{"compound": "amorphous SiC:H dielectric whose H atomic fraction is 42% (represented by Si40C44H60)", "system": "reaction Si-C + H2S → Si-SH + H-C of one molecule with one Si-C bond, bond length 1.89 Å, site chosen for a low product, attacked atom Si (4 C), leaving atom C (1 H, 3 Si, at 84°, 113° and 116° to the bond)", "method": "r2SCAN+rVV10", "remark": "the glass is a bond-switching model", "calculated Γ-point band gap of the cell before the molecule is introduced [eV]": 3.16, "calculated Γ-point band gap of the supercell in the pre-reaction complex [eV]": 3.13, "calculated cell bandgap at the Γ point after the reaction [eV]": 3.21}